Computed values

Task: estimate the r2SCAN result for polar orthorhombic (Pca21) Hf0.5Zr0.5O2 with Ag on 6.25% of the cation sites and compensating vacancies on 4.69% of the O sites (stress-free, one quasi-random Hf15Zr15Ag2O61 cell).
Answer: average low-frequency dielectric constant at constant strain 26.4, low-frequency dielectric constant along [100], the long axis, at constant strain 21.7, low-frequency dielectric constant along [010], clamped cell 25.3 and polar-axis (c) static dielectric constant, strain-clamped 32.2

Task: estimate the PBEsol result for P21/c ZrO$_2$ with 12.5% of the cations replaced by Gd, charge-balanced by O vacancies at 3.12% site concentration (clamped to the polar phase's (001) plane at +2% biaxial strain, in its own lowest orientation, one quasi-random Zr28Gd4O62 cell) (remark: not checked against measurements).
Answer: average low-frequency dielectric constant at constant strain 20.5, ε$_{zz}$(0) at fixed strain, z along the film normal, long and twofold axes perpendicular to z 22.9, average high-frequency dielectric constant ε$_∞$ 5.13, lowest eigenvalue of the clamped static dielectric tensor 17.9, intermediate principal value of the clamped static dielectric tensor 20.9 and highest principal static k value at fixed strain 22.9

Q: What does PBEsol give for P21/c ZrO$_2$ with 12.5% of the cations replaced by Tb, charge-balanced by O vacancies at 3.12% site concentration (stress-free, one quasi-random Zr28Tb4O62 cell)?
A: The average low-frequency dielectric constant at constant strain is 20.4, the lowest eigenvalue of the clamped static dielectric tensor is 17.5, the intermediate principal value of the clamped static dielectric tensor is 20.9 and the highest principal static k value at fixed strain is 22.8.

Task: estimate the r2SCAN result for Eu-substituted polar orthorhombic Hf$_{0.5}$Zr$_{0.5}$O$_2$ with Eu on 12.5% of cation sites and 3.12% of the O sites vacant to compensate it (stress-free, one quasi-random Hf14Zr14Eu4O62 cell).
Answer: average low-frequency dielectric constant at constant strain 24.9, low-frequency dielectric constant along [100], the long axis, at constant strain 21.2, low-frequency dielectric constant along [010], clamped cell 25.3 and polar-axis (c) static dielectric constant, strain-clamped 28.3

Task: estimate the LDA result for (In, Mo) co-doped rutile TiO$_2$ with 2 In and 1 Mo on Ti sites in 16 formula units (lowest arrangement found, stress-free, space group P1, the ideal rutile cell's axes a ≤ b, single domain at 0 K and fixed strain) (remark: the same calculation in r2SCAN+rVV10 missed its lab check; the rutile cell can't hold a distortion that may lower it; undoped rutile TiO2 comes out much too soft).
Answer: mean static relative permittivity 124, static κ along the a axis 87.3, zero-frequency dielectric constant for E ∥ b 92.2 and static dielectric constant along c 193

Task: estimate the HSE06 result for the tetragonal (P42/nmc) phase of ZrO$_2$ with cation-site Sc on 3.12% of cation sites and anion-site H on 1.56% of anion sites (stress-free, one quasi-random Zr31ScO63H cell) (remark: the same calculation in r2SCAN+rVV10 missed its lab check).
Answer: average low-frequency dielectric constant at constant strain 50.9, lowest eigenvalue of the clamped static dielectric tensor 18.6, intermediate principal value of the clamped static dielectric tensor 66.6 and highest principal static k value at fixed strain 67.5

Task: estimate the r2SCAN result for the tetragonal (P42/nmc) phase of Hf$_{0.5}$Zr$_{0.5}$O$_2$ with cation-site Y on 6.25% of cation sites and anion-site H on 3.12% of anion sites (stress-free, one quasi-random Hf15Zr15Y2O62H2 cell) (remark: the same calculation in r2SCAN+rVV10 missed its lab check; the tetragonal cell is distorted, and is tetragonal only on average; functionals disagree widely).
Answer: average low-frequency dielectric constant at constant strain 39.0, lowest eigenvalue of the clamped static dielectric tensor 19.9, intermediate principal value of the clamped static dielectric tensor 45.5 and highest principal static k value at fixed strain 51.4

Task: estimate the PBEsol result for monoclinic (P21/c) HfO2 with Ca on 3.12% of the cation sites, compensating vacancies on 1.56% of the O sites and uncompensated vacancies on 1.56% of the O sites (stress-free, one quasi-random Hf31CaO62 cell) (remark: not checked against measurements).
Answer: average low-frequency dielectric constant at constant strain 18.2, average high-frequency dielectric constant ε$_∞$ 5.08, lowest eigenvalue of the clamped static dielectric tensor 15.2, intermediate principal value of the clamped static dielectric tensor 19.0 and highest principal static k value at fixed strain 20.5

Task: estimate the LDA result for perovskite BaTiO$_3$ with 1 substitutional Ca_Ti and 1 V_O in 8 formula units (lowest arrangement found, stress-free, space group Pm, pseudocubic axes a ≤ b ≤ c, single domain at 0 K and fixed strain) (remark: the same calculation in r2SCAN+rVV10 missed its lab check; functionals give different space groups; the cell is polar, so this may be a frozen ferroelectric's response).
Answer: mean static relative permittivity 75.0 and static κ along the a axis 173

Task: estimate the PBEsol result for Ba-doped, O-deficient tetragonal Hf$_{0.75}$Zr$_{0.25}$O$_2$ (P42/nmc) with Ba on 6.25% of cation sites and compensating vacancies on 3.12% of O sites (stress-free, one quasi-random Hf23Zr7Ba2O62 cell) (remark: the same calculation in r2SCAN+rVV10 missed its lab check; the tetragonal cell is distorted, and is tetragonal only on average; linear only in small fields).
Answer: average low-frequency dielectric constant at constant strain 29.8, lowest eigenvalue of the clamped static dielectric tensor 24.7, intermediate principal value of the clamped static dielectric tensor 29.7 and highest principal static k value at fixed strain 35.0

Task: estimate the r2SCAN result for Pr-substituted polar orthorhombic Hf$_{0.5}$Zr$_{0.5}$O$_2$ with Pr on 6.25% of cation sites and 1.56% of the O sites vacant to compensate it (stress-free, one quasi-random Hf15Zr15Pr2O63 cell).
Answer: average low-frequency dielectric constant at constant strain 24.4, low-frequency dielectric constant along [100], the long axis, at constant strain 21.2, low-frequency dielectric constant along [010], clamped cell 25.7 and polar-axis (c) static dielectric constant, strain-clamped 26.3

Q: What does PBEsol give for a (001)-oriented SrTiO$_3$/SrHfO$_3$ perovskite superlattice (3 and 1 cation planes in turn, stress-free, space group Pc, pseudocubic axes a ≤ b, single domain at 0 K and fixed strain) (remark: the same calculation in r2SCAN+rVV10 missed its lab check; functionals disagree on how polar it is; the cell is polar, so this may be a frozen ferroelectric's response; its symmetry isn't settled; omits the quantum motion that keeps real SrTiO3 non-polar)?
A: The mean static relative permittivity is 93.6, the out-of-plane ε$_s$ is 86.3, the static κ along the a axis is 97.3, the zero-frequency dielectric constant for E ∥ b is 97.3 and the static dielectric constant along c is 86.3.

Task: estimate the r2SCAN result for the tetragonal (P42/nmc) phase of ZrO$_2$ with cation-site Y on 6.25% of cation sites and anion-site H on 3.12% of anion sites (stress-free, one quasi-random Zr30Y2O62H2 cell) (remark: the same calculation in r2SCAN+rVV10 missed its lab check).
Answer: average low-frequency dielectric constant at constant strain 51.9, lowest eigenvalue of the clamped static dielectric tensor 19.2, intermediate principal value of the clamped static dielectric tensor 65.7 and highest principal static k value at fixed strain 70.8

Task: estimate the PBEsol result for polar orthorhombic (Pca21) Hf0.5Zr0.5O2 with Mg on 3.12% of the cation sites, compensating vacancies on 1.56% of the O sites and uncompensated vacancies on 1.56% of the O sites (stress-free, one quasi-random Zr16Hf15MgO62 cell) (remark: not checked against measurements).
Answer: average low-frequency dielectric constant at constant strain 25.2, average high-frequency dielectric constant ε$_∞$ 5.46, low-frequency dielectric constant along [100], the long axis, at constant strain 21.9, low-frequency dielectric constant along [010], clamped cell 27.3 and polar-axis (c) static dielectric constant, strain-clamped 26.2

Task: estimate the r2SCAN result for monoclinic (P21/c) Hf$_{0.5}$Zr$_{0.5}$O$_2$ where Al occupies 3.12% of the cation sites and H occupies 1.56% of the anion sites (stress-free, one quasi-random Zr16Hf15AlO63H cell).
Answer: average low-frequency dielectric constant at constant strain 18.4, lowest eigenvalue of the clamped static dielectric tensor 15.3, intermediate principal value of the clamped static dielectric tensor 19.2 and highest principal static k value at fixed strain 20.7

Q: What does r2SCAN+rVV10 give for Nd-substituted polar orthorhombic ZrO$_2$ with Nd on 6.25% of cation sites and 1.56% of the O sites vacant to compensate it ((001) film at 0% biaxial strain, one quasi-random Zr30Nd2O63 cell) (remark: not checked against measurements)?
A: The average low-frequency dielectric constant at constant strain is 25.8, the out-of-plane static dielectric constant at fixed strain is 28.7, the average high-frequency dielectric constant ε$_∞$ is 5.00, the low-frequency dielectric constant along [100], the long axis, at constant strain is 21.7, the low-frequency dielectric constant along [010], clamped cell is 26.9 and the polar-axis (c) static dielectric constant, strain-clamped is 28.7.

Q: What does r2SCAN+rVV10 with PBEsol's Born charges and ε∞ give for perovskite-phase BaZrO$_3$ with Ta occupying 1 of the Zr sites and N occupying 1 of the O sites in 8 formula units (lowest arrangement found, stress-free, space group P4, pseudocubic axes a ≤ b ≤ c, single domain at 0 K and fixed strain) (remark: this method missed its lab check; its symmetry isn't settled)?
A: The mean static relative permittivity is 53.1, the static κ along the a axis is 54.8, the zero-frequency dielectric constant for E ∥ b is 54.8 and the static dielectric constant along c is 49.6.

Task: estimate the LDA result for polar orthorhombic (Pca21) HfO2 with Ba on 3.12% of the cation sites and Mo on 3.12% of the cation sites (stress-free, one quasi-random Hf30BaMoO64 cell).
Answer: average low-frequency dielectric constant at constant strain 23.4, low-frequency dielectric constant along [100], the long axis, at constant strain 21.1, low-frequency dielectric constant along [010], clamped cell 26.0 and polar-axis (c) static dielectric constant, strain-clamped 23.2

Q: What does PBEsol give for tetragonal (P42/nmc) Hf0.5Zr0.5O2 with Sc on 12.5% of the cation sites and W on 6.25% of the cation sites (stress-free, one quasi-random Hf13Zr13Sc4W2O64 cell) (remark: the same calculation in r2SCAN+rVV10 missed its lab check; the tetragonal cell is distorted, and is tetragonal only on average)?
A: The average low-frequency dielectric constant at constant strain is 43.9, the lowest eigenvalue of the clamped static dielectric tensor is 21.3, the intermediate principal value of the clamped static dielectric tensor is 46.3 and the highest principal static k value at fixed strain is 64.2.

Task: estimate the LDA result for monoclinic HfO$_2$ (P21/c) with Sr on 3.12% of its metal sites, 1.56% of its O sites vacant as charge compensation and an extra 1.56% vacant without it (stress-free, one quasi-random Hf31SrO62 cell) (remark: not checked against measurements).
Answer: average low-frequency dielectric constant at constant strain 17.7, average high-frequency dielectric constant ε$_∞$ 5.17, lowest eigenvalue of the clamped static dielectric tensor 14.4, intermediate principal value of the clamped static dielectric tensor 18.5 and highest principal static k value at fixed strain 20.1

Q: What does r2SCAN+rVV10 give for Ga-doped, O-deficient tetragonal Hf$_{0.75}$Zr$_{0.25}$O$_2$ (P42/nmc) with Ga on 12.5% of cation sites and compensating vacancies on 3.12% of O sites (stress-free, one quasi-random Hf21Zr7Ga4O62 cell) (remark: this method missed its lab check; the tetragonal cell is distorted, and is tetragonal only on average)?
A: The average low-frequency dielectric constant at constant strain is 26.9, the lowest eigenvalue of the clamped static dielectric tensor is 23.9, the intermediate principal value of the clamped static dielectric tensor is 27.5 and the highest principal static k value at fixed strain is 29.4.

Q: What does PBEsol give for a rutile (101) TiO$_2$/GeO$_2$ SL (2 and 2 cation planes in turn, stress-free, space group P21/c, the ideal rutile cell's axes, single domain at 0 K and fixed strain) (remark: the same calculation in r2SCAN+rVV10 missed its lab check; undoped rutile TiO2 comes out much too soft)?
A: The mean static relative permittivity is 31.1, the out-of-plane ε$_s$ is 25.3, the static κ along the a axis is 29.4, the zero-frequency dielectric constant for E ∥ b is 39.2 and the static dielectric constant along c is 24.9.

Task: estimate the LDA result for the 8-formula-unit perovskite CaTiO$_3$ cell containing 1 Zn and 2 Ta in place of Ti atoms (lowest arrangement found, stress-free, space group P1, pseudocubic axes a ≤ b ≤ c, single domain at 0 K and fixed strain) (remark: the same calculation in r2SCAN+rVV10 missed its lab check; the cell is polar, so this may be a frozen ferroelectric's response; r2SCAN+rVV10 overestimates undoped CaTiO3's permittivity).
Answer: mean static relative permittivity 119, static κ along the a axis 132, zero-frequency dielectric constant for E ∥ b 170 and static dielectric constant along c 54.3

Task: estimate the r2SCAN result for HfO$_2$:Al,P (9.38 and 9.38 cat%, respectively) in the monoclinic P21/c phase (stress-free, one quasi-random Hf26Al3P3O64 cell).
Answer: average low-frequency dielectric constant at constant strain 17.4, lowest eigenvalue of the clamped static dielectric tensor 14.5, intermediate principal value of the clamped static dielectric tensor 16.5 and highest principal static k value at fixed strain 21.2

Q: What does r2SCAN+rVV10 with PBEsol's Born charges and ε∞ give for the anatase polymorph of TiO$_2$ doped substitutionally with 1 La (for Ti) and interstitially with 1 Li per 16 formula units (lowest arrangement found, stress-free, space group P1, the ideal anatase cell's axes a ≤ b, single domain at 0 K and fixed strain) (remark: this method missed its lab check; the cell is polar, so this may be a frozen ferroelectric's response)?
A: The mean static relative permittivity is 40.6, the static κ along the a axis is 45.6, the zero-frequency dielectric constant for E ∥ b is 50.9 and the static dielectric constant along c is 25.3.

Task: estimate the PBEsol result for the polar Pca2₁ phase of Hf$_{0.5}$Zr$_{0.5}$O$_2$ with 12.5 cat.% Gd and F on 6.25% of anion sites (stress-free, one quasi-random Hf14Zr14Gd4O60F4 cell).
Answer: average low-frequency dielectric constant at constant strain 23.4, low-frequency dielectric constant along [100], the long axis, at constant strain 20.9, low-frequency dielectric constant along [010], clamped cell 24.5 and polar-axis (c) static dielectric constant, strain-clamped 24.9

Q: What does HSE06 give for the tetragonal (P42/nmc) phase of ZrO$_2$ with cation-site V on 6.25% of cation sites and anion-site N on 3.12% of anion sites (stress-free, one quasi-random Zr30V2O62N2 cell) (remark: the same calculation in r2SCAN+rVV10 missed its lab check)?
A: The average low-frequency dielectric constant at constant strain is 48.6, the lowest eigenvalue of the clamped static dielectric tensor is 20.4, the intermediate principal value of the clamped static dielectric tensor is 55.9 and the highest principal static k value at fixed strain is 69.4.

Q: What does LDA give for HfO$_2$:Sr,W (6.25 and 6.25 cat%, respectively) in the monoclinic P21/c phase (stress-free, one quasi-random Hf28Sr2W2O64 cell)?
A: The average low-frequency dielectric constant at constant strain is 19.0, the lowest eigenvalue of the clamped static dielectric tensor is 15.5, the intermediate principal value of the clamped static dielectric tensor is 20.0 and the highest principal static k value at fixed strain is 21.7.

Q: What does r2SCAN give for tetragonal P42/nmc Hf$_{0.5}$Zr$_{0.5}$O$_2$ with Sc and V substituting 9.38% and 9.38% of the cations, respectively (stress-free, one quasi-random Hf13Zr13Sc3V3O64 cell) (remark: the same calculation in r2SCAN+rVV10 missed its lab check; the tetragonal cell is distorted, and is tetragonal only on average)?
A: The average low-frequency dielectric constant at constant strain is 41.2, the lowest eigenvalue of the clamped static dielectric tensor is 21.1, the intermediate principal value of the clamped static dielectric tensor is 48.1 and the highest principal static k value at fixed strain is 54.3.

Task: estimate the PBEsol result for a (111)-oriented CaTiO$_3$/CaZrO$_3$ perovskite superlattice (2 and 2 cation planes in turn, stress-free, space group Pc, pseudocubic axes a ≤ b ≤ c, single domain at 0 K and fixed strain) (remark: the same calculation in r2SCAN+rVV10 missed its lab check; r2SCAN+rVV10 overestimates undoped CaTiO3's permittivity).
Answer: mean static relative permittivity 94.7, out-of-plane ε$_s$ 76.4, static κ along the a axis 106, zero-frequency dielectric constant for E ∥ b 89.0 and static dielectric constant along c 89.0

Q: What does PBEsol give for perovskite CaTiO3 with 1 La for Ca and 1 Sc for Ti in 8 formula units (one quasi-random cell, stress-free, space group P1, pseudocubic axes a ≤ b ≤ c, single domain at 0 K and fixed strain) (remark: the same calculation in r2SCAN+rVV10 missed its lab check; the perovskite cell's tilts and polarity may come from its cation order; a very soft mode makes the permittivity uncertain along one axis; functionals disagree on how polar it is; the cell is polar, so this may be a frozen ferroelectric's response; r2SCAN+rVV10 overestimates undoped CaTiO3's permittivity)?
A: The mean static relative permittivity is 185, the static κ along the a axis is 278, the zero-frequency dielectric constant for E ∥ b is 147 and the static dielectric constant along c is 128.

Task: estimate the LDA result for t-phase Hf$_{0.5}$Zr$_{0.5}$O$_2$ (P42/nmc) anion-doped with Se on 1.56% of the anion sublattice (stress-free, one quasi-random Hf16Zr16O63Se cell) (remark: the same calculation in r2SCAN+rVV10 missed its lab check; the tetragonal cell is distorted, and is tetragonal only on average).
Answer: average low-frequency dielectric constant at constant strain 43.6, lowest eigenvalue of the clamped static dielectric tensor 20.6, intermediate principal value of the clamped static dielectric tensor 45.7 and highest principal static k value at fixed strain 64.6